First-principles data

* Hf2PdGa (Amm2): DFT (r2SCAN) average interband ε₂ between 800 and 2500 nm 36
* CeAm₂O₆ (P3̄m1): DFT (r2SCAN) average interband ε₂ between 800 and 2500 nm 5.6